{"compound": "Mg2CoO4 (magnesium cobalt oxide)", "space_group": "P4122", "method": "r²SCAN+U", "atomic volume [Å3/atom]": 9.8}
{"compound": "BaIr2O5 (barium iridium oxide)", "space_group": "Cmcm", "method": "r²SCAN", "atomic volume [Å3/atom]": 13.3}
{"compound": "intermetallic Sc2Nb3Mn9Al", "space_group": "Imma", "method": "GGA-PBEsol", "atomic volume [Å3/atom]": 13.2}
{"compound": "SnOS", "space_group": "P-3", "method": "r²SCAN+rVV10", "atomic volume [Å3/atom]": 18.4}
{"compound": "BaCuO2", "space_group": "I41/amd", "method": "r²SCAN+U", "atomic volume [Å3/atom]": 16.5}
{"compound": "MgMn2MoO6 (magnesium manganese molybdenum oxide)", "space_group": "Ibca", "method": "r²SCAN+U", "atomic volume [Å3/atom]": 11.2}
{"compound": "CoRuF6 (cobalt ruthenium fluoride)", "space_group": "P-1", "method": "r²SCAN+U+rVV10", "atomic volume [Å3/atom]": 12.0}
{"compound": "Ca3IrO5 (calcium iridium oxide)", "space_group": "C2/m", "method": "r²SCAN", "atomic volume [Å3/atom]": 14.2}
{"compound": "Ce2YPaO8 (cerium yttrium protactinium oxide)", "space_group": "I-4m2", "method": "r²SCAN", "atomic volume [Å3/atom]": 13.1}
{"compound": "CdMnGeO4", "space_group": "Pnma", "method": "r²SCAN+U+rVV10", "atomic volume [Å3/atom]": 12.8}
{"compound": "Sr2AlS3 (strontium aluminum sulfide)", "space_group": "P21", "method": "r²SCAN", "atomic volume [Å3/atom]": 26.5}
{"compound": "Mn3S4", "space_group": "C2/m", "method": "r²SCAN+rVV10", "atomic volume [Å3/atom]": 20.0}
{"compound": "Pd3AgGe (palladium silver germanide)", "space_group": "P4/nmm", "method": "r²SCAN", "atomic volume [Å3/atom]": 16.2}
{"compound": "MgCr2ZrTe5 (magnesium chromium zirconium telluride)", "space_group": "Pmn21", "method": "r²SCAN+rVV10", "atomic volume [Å3/atom]": 26.1}
{"compound": "intermetallic YPaFe4", "space_group": "F-43m", "method": "r²SCAN", "atomic volume [Å3/atom]": 16.2}
{"compound": "BaPbCr2O5 (barium lead chromium oxide)", "space_group": "P-1", "method": "r²SCAN+U", "atomic volume [Å3/atom]": 15.0}